Computed values

* MgSn5O6 (Cm), at 20 GPa: r2SCAN+D3(BJ) average volume per atom 13.3 A^3/atom
* W4S4Se3Te (Pm): GW (G0W0 from PBE) theoretical band gap 1.27 eV